formula, symmetry, theory, calculated band gap [eV]
Nb2Ag, P4/nmm, DFT (r2SCAN), 0.00